First-principles data

| Crystal | Space group | Method | Result |
|---|---|---|---|
| Al2HgSe4 | Fd-3m | DFT-r2SCAN | first moment of the normalized mercury partial phonon density of states 67 cm^-1; first moment of the normalized aluminum partial phonon density of states 249 cm^-1; first moment of the normalized selenium partial phonon density of states 155 cm^-1 |
| CaO10P2Zn2 | C2/c | DFT-r2SCAN | first moment of the normalized calcium partial phonon density of states 207 cm^-1; first moment of the normalized zinc partial phonon density of states 185 cm^-1; first moment of the normalized phosphorus partial phonon density of states 643 cm^-1; first moment of the normalized oxygen partial phonon density of states 476 cm^-1 |
| BaMnSe2 | P21/c | r2SCAN+rVV10 | first moment of the normalized barium partial phonon density of states 88 cm^-1; first moment of the normalized manganese partial phonon density of states 158 cm^-1; first moment of the normalized selenium partial phonon density of states 125 cm^-1 |
| MgMnO6Ti2 | R3 | r2SCAN+U | first moment of the normalized magnesium partial phonon density of states 308 cm^-1; first moment of the normalized manganese partial phonon density of states 196 cm^-1; first moment of the normalized titanium partial phonon density of states 326 cm^-1; first moment of the normalized oxygen partial phonon density of states 442 cm^-1 |
| Y2MgIrO6 | P21/c | DFT-r2SCAN | first moment of the normalized yttrium partial phonon density of states 174 cm^-1; first moment of the normalized magnesium partial phonon density of states 354 cm^-1; first moment of the normalized iridium partial phonon density of states 193 cm^-1; first moment of the normalized oxygen partial phonon density of states 433 cm^-1 |
| GaLaSe2 | Pm | r2SCAN+rVV10 | first moment of the normalized lanthanum partial phonon density of states 116 cm^-1; first moment of the normalized gallium partial phonon density of states 133 cm^-1; first moment of the normalized selenium partial phonon density of states 136 cm^-1 |
| infinite-layer CuO2Sr | P4/mmm | DFT-r2SCAN | first moment of the normalized strontium partial phonon density of states 151 cm^-1; first moment of the normalized copper partial phonon density of states 211 cm^-1; first moment of the normalized oxygen partial phonon density of states 348 cm^-1 |
| Y3Al2 | P42/mnm | DFT-r2SCAN | first moment of the normalized yttrium partial phonon density of states 116 cm^-1; first moment of the normalized aluminum partial phonon density of states 214 cm^-1 |
| CaCl2-type CaBr2 | Pnnm | r2SCAN+rVV10 | first moment of the normalized calcium partial phonon density of states 174 cm^-1; first moment of the normalized bromine partial phonon density of states 91 cm^-1 |
| Heusler Ag2InNd | - | DFT-r2SCAN | first moment of the normalized neodymium partial phonon density of states 108 cm^-1; first moment of the normalized silver partial phonon density of states 79 cm^-1; first moment of the normalized indium partial phonon density of states 93 cm^-1 |
| alpha-C2Y | - | DFT-r2SCAN | first moment of the normalized yttrium partial phonon density of states 145 cm^-1; first moment of the normalized carbon partial phonon density of states 582 cm^-1 |
| Al3CoO6 | R3 | r2SCAN+U | first moment of the normalized cobalt partial phonon density of states 358 cm^-1; first moment of the normalized aluminum partial phonon density of states 432 cm^-1; first moment of the normalized oxygen partial phonon density of states 548 cm^-1 |
| RhSbSe | P213 | DFT-r2SCAN | first moment of the normalized rhodium partial phonon density of states 185 cm^-1; first moment of the normalized antimony partial phonon density of states 157 cm^-1; first moment of the normalized selenium partial phonon density of states 181 cm^-1 |
| AlAu | Pnma | DFT-r2SCAN | first moment of the normalized gold partial phonon density of states 82 cm^-1; first moment of the normalized aluminum partial phonon density of states 245 cm^-1 |
| AsFeP | P21/c | DFT-r2SCAN | first moment of the normalized iron partial phonon density of states 289 cm^-1; first moment of the normalized arsenic partial phonon density of states 213 cm^-1; first moment of the normalized phosphorus partial phonon density of states 341 cm^-1 |
| CaV2(PO4)3 | C2 | r2SCAN+U | first moment of the normalized calcium partial phonon density of states 191 cm^-1; first moment of the normalized vanadium partial phonon density of states 314 cm^-1; first moment of the normalized phosphorus partial phonon density of states 639 cm^-1; first moment of the normalized oxygen partial phonon density of states 500 cm^-1 |
| BiCsF6 | R-3 | DFT-r2SCAN | first moment of the normalized cesium partial phonon density of states 58 cm^-1; first moment of the normalized bismuth partial phonon density of states 148 cm^-1; first moment of the normalized fluorine partial phonon density of states 270 cm^-1 |
| Ca4SSe3 | P4/mmm | r2SCAN+rVV10 | first moment of the normalized calcium partial phonon density of states 181 cm^-1; first moment of the normalized selenium partial phonon density of states 135 cm^-1; first moment of the normalized sulfur partial phonon density of states 198 cm^-1 |
| Mg2SeS | P3m1 | DFT-r2SCAN | first moment of the normalized magnesium partial phonon density of states 252 cm^-1; first moment of the normalized selenium partial phonon density of states 138 cm^-1; first moment of the normalized sulfur partial phonon density of states 230 cm^-1 |
| MgO8P2SnSr | P-1 | DFT-r2SCAN | first moment of the normalized strontium partial phonon density of states 125 cm^-1; first moment of the normalized magnesium partial phonon density of states 340 cm^-1; first moment of the normalized tin partial phonon density of states 127 cm^-1; first moment of the normalized phosphorus partial phonon density of states 637 cm^-1; first moment of the normalized oxygen partial phonon density of states 490 cm^-1 |
| Ba3CaIrO6 | R-3c | DFT-r2SCAN | first moment of the normalized barium partial phonon density of states 106 cm^-1; first moment of the normalized calcium partial phonon density of states 244 cm^-1; first moment of the normalized iridium partial phonon density of states 178 cm^-1; first moment of the normalized oxygen partial phonon density of states 360 cm^-1 |
| K2Co(SeO4)2·2H2O | P-1 | r2SCAN+U | first moment of the normalized potassium partial phonon density of states 124 cm^-1; first moment of the normalized cobalt partial phonon density of states 198 cm^-1; first moment of the normalized hydrogen partial phonon density of states 1701 cm^-1; first moment of the normalized selenium partial phonon density of states 331 cm^-1; first moment of the normalized oxygen partial phonon density of states 430 cm^-1 |
| O2Se | P212121 | r2SCAN+rVV10 | first moment of the normalized selenium partial phonon density of states 235 cm^-1; first moment of the normalized oxygen partial phonon density of states 421 cm^-1 |
| Ga2Te5 | Cmc21 | r2SCAN+rVV10 | first moment of the normalized gallium partial phonon density of states 157 cm^-1; first moment of the normalized tellurium partial phonon density of states 98 cm^-1 |
| MnO5S | Pnma | r2SCAN+U | first moment of the normalized manganese partial phonon density of states 321 cm^-1; first moment of the normalized sulfur partial phonon density of states 676 cm^-1; first moment of the normalized oxygen partial phonon density of states 511 cm^-1 |
| Cs2Li2Te4Th | C2/m | r2SCAN+rVV10 | first moment of the normalized cesium partial phonon density of states 55 cm^-1; first moment of the normalized lithium partial phonon density of states 296 cm^-1; first moment of the normalized thorium partial phonon density of states 89 cm^-1; first moment of the normalized tellurium partial phonon density of states 88 cm^-1 |
| beta-NaFeO2-type GaLiS2 | - | DFT-r2SCAN | first moment of the normalized lithium partial phonon density of states 336 cm^-1; first moment of the normalized gallium partial phonon density of states 184 cm^-1; first moment of the normalized sulfur partial phonon density of states 253 cm^-1 |
| NaNbO2 | P63/mmc | DFT-r2SCAN | first moment of the normalized sodium partial phonon density of states 247 cm^-1; first moment of the normalized niobium partial phonon density of states 281 cm^-1; first moment of the normalized oxygen partial phonon density of states 466 cm^-1 |
| half-Heusler NiSnZr | F-43m | DFT-r2SCAN | first moment of the normalized zirconium partial phonon density of states 176 cm^-1; first moment of the normalized nickel partial phonon density of states 200 cm^-1; first moment of the normalized tin partial phonon density of states 149 cm^-1 |
| Ni3P2Se8 | P-3m1 | r2SCAN+rVV10 | first moment of the normalized nickel partial phonon density of states 197 cm^-1; first moment of the normalized phosphorus partial phonon density of states 361 cm^-1; first moment of the normalized selenium partial phonon density of states 147 cm^-1 |
| Ba2FeS3 | Pnma | r2SCAN+rVV10 | first moment of the normalized barium partial phonon density of states 90 cm^-1; first moment of the normalized iron partial phonon density of states 167 cm^-1; first moment of the normalized sulfur partial phonon density of states 210 cm^-1 |
| Ba3CaSe4 | Cmmm | r2SCAN+rVV10 | first moment of the normalized barium partial phonon density of states 91 cm^-1; first moment of the normalized calcium partial phonon density of states 139 cm^-1; first moment of the normalized selenium partial phonon density of states 112 cm^-1 |